Computed values

r2SCAN+rVV10 predicts that the etch step (*O)Si(OH)3 + H2O(g) + H2O(g) → *OH + H2O(g) + Si(OH)4(g) (H2O breaking the last Si-O back bond, with a second H2O as the proton's relay; once the site has reacted with 2 H2O) on α-cristobalite SiO2(101) with 4.9 single silanols per nm² (1.63 nm² cell) has a zero-point correction to the co-adsorption energy of both molecules before reaction of 0.23 eV and a zero-point correction to the reaction energy (from the separated reactants to the separated products) of -0.02 eV. r2SCAN+rVV10 gives the etch step (*Si)2(*SiH)Si(OH) + H2O(g) + NH3(g) → (*Si)2Si(OH)2 + *SiH2 + NH3(g) (H2O breaking the Si-Si dimer bond, with NH3 as the proton's relay) on Si(100)(2×1)-H, one H atop each dimer atom (in-plane supercell area: 1.18 nm2) a zero-point correction to the co-adsorption energy of both molecules before reaction of 0.19 eV and a zero-point correction to the reaction energy (from the separated reactants to the separated products) of 0.02 eV.